Simulation summary

| Compound | Symmetry | Functional | Remark | Energy of mixing ΔE_mix (reference states: ZrSnS₄ and HfSnS₄, both in space group Imma) [meV per atom] |
|---|---|---|---|---|
| monoclinic HfZr₃Sn₄S₁₆ | P2/m, #10 | PW91 | doubtful: it includes the strain energy of another functional's geometry | -0.016 |
| monoclinic HfZrSn₂S₈ | C2/m, #12 | PET-MAD-S 1.6+D3(BJ) (machine-learned potential) | - | -1.031 |